Compound  Space group  Case  Functional  Remark  Highest stable defect charge state [e]
α-Si3N4  -  vanadium on the silicon site, 6c site, 4-fold coordinated by nitrogen, average site–N distance 1.74 Å  r2SCAN with HSE06 band edges  this method missed its lab check  1
α-AlF3  -  molybdenum on the aluminum site  DD-RSH-CAM  the carriers may be the host's own; a charge may not be stable  3
alpha-Al2O3  R-3c  interstitial Ag  DD-RSH-CAM  a lower state may be missing; the guest may have taken a host atom's site; the carriers may be the host's own; a charge may not be stable; a further charge may be stable; this method missed its lab check  4
1T-HfS2  P-3m1  interstitial P  DFT-HSE06  a lower state may be missing; the guest may have taken a host atom's site; a further charge may be stable; this method missed its lab check  3